DFT results

[r²SCAN+rVV10] benzene adsorbed on bare Co(0001), coverage 1.19 × 10¹⁴ cm⁻², molecular state: net atoms-in-molecules (Bader) charge on the adsorbate = -0.56 e, ΔΦ = -1.31 eV, adsorbate spin magnetic moment from Hirshfeld partitioning (absolute value) = 0.27 μB
[rev-vdW-DF2] CH2CHCHCH* on Mo(110): net QTAIM charge on the adsorbate = -1.37 e, adsorption-induced work function change at a coverage of one adsorbate per 1.12 nm² = -0.56 eV, maximum harmonic vibrational wavenumber of the adsorbate = 3042 cm⁻¹
[r²SCAN+rVV10] H2O on a (2×2)-O overlayer at fcc hollows on Ir(111), θ_O = 1/4 ML, coverage 0.98 × 10¹⁴ cm⁻², molecular state: net atoms-in-molecules (Bader) charge on the adsorbate = 0.12 e, ΔΦ = -0.61 eV
[rev-vdW-DF2] CH3C(CH2)(CH3)N adsorbed on Si-terminated tetragonal MoSi2(112) precovered with 7.3 N per nm², 1.24 nm² cell (remark: the surface itself rearranges; the layer rearranges into a higher form than its reference, and a lower one may exist; the layer has a lower arrangement that the search missed; may include a further rebuilding of the surface): net QTAIM charge on the adsorbate = -2.10 e, Δφ on adsorption = -0.56 eV, maximum harmonic vibrational wavenumber of the adsorbate = 3013 cm⁻¹
[rev-vdW-DF2] Ni(cyclo[CCHCHCHCH])(CH2CHCH2) adsorbed on Al/Ni-terminated NiAl(110) precovered with 0.6 Ni(Cp) per nm², in-plane cell area 1.64 nm²: net QTAIM charge on the adsorbate = -0.98 e, Δφ on adsorption = -0.42 eV, maximum harmonic vibrational wavenumber of the adsorbate = 3126 cm⁻¹
[rev-vdW-DF2] atomic N adsorbed on Si-terminated ZrSi2(021) (axes c < a < b): net QTAIM charge on the adsorbate = -2.08 e, adsorption-induced work function change at a coverage of one adsorbate per 0.92 nm² = -0.14 eV, maximum harmonic vibrational wavenumber of the adsorbate = 736 cm⁻¹
[r²SCAN+rVV10] GaMe3 adsorbed on bare TiN(111), ending in Ti, coverage 1.08 × 10¹⁴ cm⁻², molecular state (remark: the slab's magnetism is unchecked; the slab's magnetism is probably much exaggerated; at best metastable, as a reacted form is lower in r2SCAN+rVV10): net atoms-in-molecules (Bader) charge on the adsorbate = -1.18 e, ΔΦ = -0.68 eV, adsorbate spin magnetic moment from Hirshfeld partitioning (absolute value) = 0.52 μB
[rev-vdW-DF2] ring-C5 adsorbed on Ru(0001), ring-C5: a ring of bare carbon atoms: net QTAIM charge on the adsorbate = -1.49 e, adsorption-induced work function change at a coverage of one adsorbate per 1.02 nm² = 0.16 eV, maximum harmonic vibrational wavenumber of the adsorbate = 951 cm⁻¹